Q: What does r2SCAN meta-GGA give for Pd6CuAg (P4/mmm)?
A: The width of hyperbolic range is 0.00 eV and the mean interband ε2 from 800 to 2500 nm is 34.

Q: What does r2SCAN+U give for K3NiF6 (I4/m)?
A: The mean Bader charge (K) is 0.90 e, the mean Bader charge (Ni) is 1.74 e and the mean Bader charge (F) is -0.74 e.

Task: estimate the r2SCAN meta-GGA result for V12WGe3 (Pmmm).
Answer: reflectance (450 nm) 59 %, reflectance (550 nm) 59 %, reflectance (633 nm) 61 % and reflectance (650 nm) 62 %

Task: estimate the r2SCAN meta-GGA result for SrMg2Sn2 (I4/mmm).
Answer: energy of formation -0.51 eV per atom

Q: What does r2SCAN meta-GGA give for La2IrZn3Ge4 (P-4m2)?
A: The states at Fermi level with spin-orbit coupling is 0.46 per eV per atom.

Task: estimate the r2SCAN meta-GGA result for Ti2VSi6 (C222).
Answer: states at the Fermi level per eV per atom of its element (Ti 3d) 0.62, states at the Fermi level per eV per atom of its element (V 3d) 0.75 and states at the Fermi level per eV per atom of its element (Si 3p) 0.094

Task: estimate the r2SCAN meta-GGA result for Sr3In4Sn4 (Immm).
Answer: volume 30.9 Å³ per atom

Q: What does r2SCAN+rVV10 give for C14H10N2O5Zn (P2/c)?
A: The hole density of states mass is 18 m_e, the effective density of valence states at 300 K is 2e+21 per cm³ and the distance to the next valence band is 0.00 eV.